Computed values

According to LDA, Cr2HfN5Ti2 [R3m] ((10-10)-plane biaxial strain: -3.6%) has a density of states within about 0.2 eV of the Fermi level of 0.482 states/eV per atom, a spin polarisation near the Fermi level of 11.37 % and a largest spin moment on one atom of 1.966 μB.
According to GLLB-SC, anticotunnite lithium oxide ((100)-plane biaxial strain: +1.5%) has a mean electron effective mass of 0.81 electron masses.
According to LAK, O4TaTi [I-4m2] (+1.6% equibiaxial strain in (001), other strain components zero) has a net magnetic moment of 0.14 μB per atom.
At the PBEsol+DMFT level, Ba3SrTi4O10 [I4/mmm] shows a largest lasting moment of a d shell in the paramagnet of 0.202 μB, a largest instantaneous moment of a d shell of 1.306 μB and a mass enhancement of the quasiparticles of 1.350.
In the lab, SrCO3 (Pnma) shows a formation enthalpy of -1220.1 kJ/mol (298 K). According to r2SCAN, post-aragonite strontium carbonate has a formation energy of -2.40 eV per atom.
According to OFR2, FeGa4Sc2Sn2 [I4/mmm] ((001)-plane biaxial strain: -0.75%) has a theoretical band gap of 0.00 eV.
According to GW (G0W0@HSE06), AsCs3CuRb2Sb [R3m] has a theoretical smallest direct gap of 2.216 eV.
At the PBEsol level, Cs2TcF6 [P-3m1] (+2.25% shear strain between [1-100] and [0001]) shows an energy relative to the unstrained cell of 0.289 meV/atom and a shear stress of 0.216 GPa.
According to rVV10, SrRuAs [P4/nmm] has a formation energy of -0.57 eV per atom.
At the HSE06 level, Co2Nb [P6_3/mmc] (+1.6% equibiaxial strain in (0001), other strain components zero) (remark: doubtful: the cells may be in different spin or electronic states, so their differences needn't come from the stated change) shows a density of states within about 0.4 eV of the Fermi level of 0.519 states/eV per atom, a spin polarisation near the Fermi level of -9.67 % and a largest spin moment on one atom of 2.132 μB.
At the PBEsol+DMFT level, CrF2MnO2 [Cmmm] shows a theoretical band gap of 1.82 eV.
At the r2SCAN level, ZrRu2N [P4/nmm] shows a net magnetic moment of 0.32 μB per atom.
At the r2SCAN level, AuCuIr4Zn6 [C2/m] (Immm ordered phase) shows a density of states within about 0.4 eV of the Fermi level of 0.237 states/eV per atom and an energy relative to the C2/m order of -2.995 meV/atom.
At the CHGNet 0.3.0+D3(BJ) (machine-learned potential) level, C2H5N7O4 [P2_1/c] (at a pressure of 1 GPa) (remark: doubtful: it relaxed to a cell whose proportions differ from the given one's by over 8%) shows a lowest optical phonon at the zone centre (negative if imaginary) of 22.59 cm⁻¹.
According to PBEsol, Co6PtPd [Cm] has a mean distance from the Co site to its 12 nearest neighbours of 2.546 Å.
According to HSE06, TaTiPtAl3 [P-3m1] (P-3m1 order with 62% unlike pairs) has a density of states within about 0.4 eV of the Fermi level of 0.439 states/eV per atom.